Computed values

We ran r2SCAN on Hf2S3 (C2/m) and found that its density is 7.61 g/cm³, its energy above competing phases is 5 meV/atom, its cohesive energy is 6.08 eV/atom and its states at Fermi level is 0.40 per eV per atom.
When Zr2Mo2C3 (C2/m) is calculated with r2SCAN, the density is 7.40 g/cm³, the energy above competing phases is 6 meV/atom, the cohesive energy is 7.12 eV/atom and the states at Fermi level is 0.43 per eV per atom.
Measurements on DyCrO3 (Pnma) find a density of 7850 kg/m³, or 7.85 g/cm³. When orthorhombic DyCrO3 is calculated with r2SCAN+U, the density is 7.99 g/cm³ and the energy above competing phases is -67 meV/atom.
When CuCrS2 (No. 160) is calculated with r2SCAN, the density is 4.57 g/cm³, the energy above competing phases is 10 meV/atom and the cohesive energy is 4.09 eV/atom.
We ran r2SCAN on A-site-ordered perovskite LaCu3Ru4O12 and found that its density is 7.37 g/cm³, its energy above competing phases is 9 meV/atom, its cohesive energy is 5.11 eV/atom and its states at Fermi level is 0.37 per eV per atom.
When Mn2Fe3W(PO4)6 (No. 146) is calculated with r2SCAN+U, the density is 3.81 g/cm³ and the energy above competing phases is 15 meV/atom.
When BaLaPt8B2 (No. 191) is calculated with r2SCAN, the density is 15.14 g/cm³, the energy above competing phases is 37 meV/atom, the cohesive energy is 6.05 eV/atom and the states at Fermi level is 0.25 per eV per atom.
When La2NiRhO6 (P21/c) is calculated with r2SCAN+U, the density is 7.24 g/cm³ and the energy above competing phases is -26 meV/atom.
When RuAs (Pnma) is calculated with r2SCAN, the density is 9.61 g/cm³, the energy above competing phases is 28 meV/atom, the cohesive energy is 4.88 eV/atom and the states at Fermi level is 0.17 per eV per atom.
We ran r2SCAN on ZnAlPS (No. 160) and found that its density is 3.22 g/cm³, its energy above competing phases is -10 meV/atom and its cohesive energy is 3.72 eV/atom.
We ran optB86b-vdW on Hf2CSb (No. 194) and found that its density is 11.83 g/cm³, its energy above competing phases is 11 meV/atom and its states at Fermi level is 0.46 per eV per atom.
When Nb2Se2S (No. 11) is calculated with r2SCAN, the density is 6.36 g/cm³, the energy above competing phases is 94 meV/atom, the cohesive energy is 5.22 eV/atom and the states at Fermi level is 0.41 per eV per atom.
When Lu2Co3Ru (R-3m) (no spin) is calculated with r2SCAN, the density is 11.79 g/cm³, the cohesive energy is 4.98 eV/atom and the states at Fermi level is 1.194 per eV per atom.
We ran r2SCAN on wolframite InTaO4 and found that its density is 8.23 g/cm³, its energy above competing phases is -58 meV/atom and its cohesive energy is 6.25 eV/atom.
When MoPt (phase not stated) is measured, the density is 15.7 g/cm³ (approximate). When MoPt (No. 51) is calculated with r2SCAN, the density is 15.98 g/cm³, the energy above competing phases is -58 meV/atom, the cohesive energy is 6.00 eV/atom and the states at Fermi level is 0.69 per eV per atom.
When CaGd4O7 (P-1) is calculated with r2SCAN, the density is 7.23 g/cm³, the energy above competing phases is 38 meV/atom and the cohesive energy is 6.77 eV/atom.